Computed values

1. TiV3S8 in Immm: MACE-MPA-0 (machine-learned potential) (remark: doubtful: the cell and its end members may not have kept one structure) TiS₂–VS₂ mixing energy (P42/mnm endmembers as reference) 13.60 meV per atom